| compound | system | theory | remark | result |
|---|---|---|---|---|
| R-3c LaAlO3(01-12) on P4/mmm TiAl(001), which rearranged | - | r2SCAN+rVV10 | an idealized interface; this method failed its lab check | inverse interface capacitance (electronic and ionic response) 0.9 m²/F; interface contribution to EOT (relaxed ions) 0.3 Å |
| orthorhombic Cu3Al(100)/rhombohedral NiTiO3(0001) | - | r2SCAN+rVV10 | this method failed a lab check: work of separation | interface separation energy 1.45 J/m^2 |
| cubic C(111)/rhombohedral Y6WO12(10-11) | - | r2SCAN+rVV10 | - | interface separation energy 1.32 J/m^2; shortest interatomic distance across the interface 1.40 Å; interface dipole Δ 0.69 eV |
| largely disordered IrTi on amorphous HfO2 | - | r2SCAN | a learned potential made the glass; this method failed its lab check | effective gate work function φm,eff 4.005 eV |
| crystalline Ti3VN4 electrode on amorphous HfO2, with 2 interfacial O atoms per nm² | - | r2SCAN | a learned potential made the glass | vacuum work function of the separated metal slab 4.541 eV; unrelaxed interfacial separation energy per unit area 3.063 J/m^2 |
| interface of GaAs with In0.625Ga0.375As0.0625P0.9375, strained to GaAs (001) | - | HSE06+SOC | - | conduction band lineup (second layer measured from the first layer) 0.003 eV; valence band lineup (first layer measured from the second layer) 0.363 eV; calculated bandgap of the first layer 1.304 eV; calculated bandgap of the second layer 1.670 eV |
| NiSi2 on InGaP2(110) | - | r2SCAN with HSE06 band edges | this method failed a lab check: a barrier's change between two contacts on one III–V crystal; this method failed a lab check: a barrier's change between two nitrides or other such compounds on Si or Ge | Schottky barrier to the conduction band 0.88 eV; Schottky barrier to the valence band 0.85 eV |
| tetragonal Mn2Au(110)/triclinic Fe3Al2Si3(001) contact | - | r2SCAN+rVV10 with HSE06 band edges | this method failed a lab check: a barrier's change between two metals on one substrate | Schottky barrier to the conduction band 0.81 eV; Schottky barrier to the valence band 0.19 eV |
| two-layer MnPS4 slab | - | r2SCAN+rVV10 | - | normal stiffness per unit area 47.1 GPa/nm; tangential stiffness 16.9 GPa/nm; interlayer gap d_gap (nucleus to nucleus) 2.222 Å |
| InSe(0001) (P63/mmc)/monoclinic MgWO4(010) | - | r2SCAN+rVV10 | - | interface separation energy 0.29 J/m^2; shortest interatomic distance across the interface 3.14 Å; interface dipole Δ 0.00 eV |
| CoSi2(001)/Si(001) interface, sevenfold-coordinated structure, with Ni substituted for Co | 0.84×10¹⁴ per cm² | r2SCAN | an idealized interface; this method failed its lab check | Schottky barrier height change for electrons relative to the clean interface -0.02 eV |
| interface between MoP and Ge(110) | - | r2SCAN with HSE06 band edges | this method failed its lab check | Schottky barrier to the conduction band 0.51 eV; Schottky barrier to the valence band 0.14 eV |
| trigonal GeO2(10-11)/rhombohedral BaTiF6(01-12) heterojunction | - | r2SCAN+rVV10 with HSE06 band edges | - | valence band lineup (film measured from the substrate) 1.64 eV; conduction band lineup (film measured from the substrate) 0.43 eV |
| I4/mmm SnF4(001) on F-43m InP(100) | - | r2SCAN+rVV10 with HSE06 band edges | - | valence band lineup (film measured from the substrate) -4.26 eV; conduction band lineup (film measured from the substrate) -0.10 eV |
| cubic Ra(100)/SiO2(100) (I-42d) contact | - | r2SCAN+rVV10 with HSE06 band edges | this method failed a lab check: a barrier's change between two metals on one substrate | Schottky barrier to the conduction band 1.18 eV; Schottky barrier to the valence band 6.64 eV |
| Pmc21 AlGaN2(010) [wurtzite (10-10)] on Fm-3m CaTe(100) | - | r2SCAN+rVV10 | - | interface separation energy 0.70 J/m^2; shortest interatomic distance across the interface 2.45 Å; interface dipole Δ 0.41 eV |
| interface between Nb3Sb and diamond(001) | - | r2SCAN | - | specific interface energy γi 3.79 J/m^2 |
| GaN with an amorphous Si0.8Al0.2O1.63N0.18 overlayer | - | r2SCAN with hybrid band edges | a learned potential made the glass; this method failed a lab check: barrier for electrons | electron tunneling barrier 3.988 eV |
| Sb in place of Ge or Si at the interface of Si on Si0.75Ge0.25(001) | 1.66×10¹⁴ per cm² | HSE06 | the alloy is an ordered stand-in | E(solute at interface) − E(solute in bulk Si0.75Ge0.25) 0.00 eV; segregation energy from bulk Si -0.01 eV; energy to move the impurity from the Si0.75Ge0.25 interior to the silicon interior 0.01 eV |
| cubic CuBr(110)/tetragonal BAsO4(100) heterojunction | - | r2SCAN+rVV10 with HSE06 band edges | - | valence band lineup (film measured from the substrate) 5.53 eV; conduction band lineup (film measured from the substrate) 0.97 eV |
| cubic VFeSb(110)/monoclinic AlGa3N4(010) [wurtzite (11-20)] | - | r2SCAN+rVV10 | - | interface separation energy 2.02 J/m^2; shortest interatomic distance across the interface 1.95 Å; interface dipole Δ -0.08 eV |
| hexagonal WN(10-10)/tetragonal MoSi2(001) | - | r2SCAN+rVV10 | - | interface separation energy 1.83 J/m^2; shortest interatomic distance across the interface 1.84 Å; junction contact potential 0.45 eV |
| amorphous Zn0.9Si0.1O1.1 on GaN | - | r2SCAN with hybrid band edges | a learned potential made the glass; this method failed a lab check: barrier for electrons | electron tunneling barrier -0.032 eV |
| ScRe2 on AlN(10-10) | - | r2SCAN with HSE06 band edges | this method failed its lab check | Schottky barrier to the conduction band 2.66 eV; Schottky barrier to the valence band 2.95 eV |